La$_{2}$AgSi$_{3}$ (space group Fmmm), dilute P impurity by DFT-r2SCAN → E$_{sol}$(P) -1.35 eV, heat of solution of phosphorus at its solubility limit 1.14 eV, volume change per P solute atom -3.6 Å3, heat of solution at saturation minus that from the element 2.49 eV
Fe3Co (space group P4/mmm), dilute P solute by DFT-r2SCAN → E$_{sol}$(P) -0.51 eV, heat of solution of phosphorus at its solubility limit 0.48 eV, volume change per P solute atom 1.0 Å3
Nb$_{2}$B$_{3}$ (space group Cmcm), dilute P impurity by DFT-r2SCAN → E$_{sol}$(P) 0.98 eV, heat of solution of phosphorus at its solubility limit 1.93 eV, volume change per P solute atom 6.1 Å3
NiSi$_{2}$ (space group Fm$\bar{3}$m), dilute P impurity by DFT-r2SCAN → E$_{sol}$(P) 0.52 eV, heat of solution of phosphorus at its solubility limit 0.83 eV, volume change per P solute atom 2.0 Å3, binding energy between a vacancy and a solute P atom 0.23 eV
Ti3AlC2 (space group P63/mmc), dilute P solute by DFT-r2SCAN → E$_{sol}$(P) -1.49 eV, heat of solution of phosphorus at its solubility limit 0.79 eV, volume change per P solute atom -5.3 Å3
CuSi (space group Immm), dilute P solute by DFT-r2SCAN → E$_{sol}$(P) 0.04 eV, heat of solution of phosphorus at its solubility limit 0.55 eV, volume change per P solute atom 0.0 Å3
Y2Ge5 (space group Pmmn), dilute P solute by DFT-r2SCAN → E$_{sol}$(P) -0.72 eV, heat of solution of phosphorus at its solubility limit 0.96 eV, volume change per P solute atom -5.1 Å3, heat of solution at saturation minus that from the element 1.68 eV
YZrN$_{2}$ (space group R$\bar{3}$m), dilute P impurity by DFT-r2SCAN → E$_{sol}$(P) -0.83 eV, heat of solution of phosphorus at its solubility limit 2.67 eV, volume change per P solute atom 14.2 Å3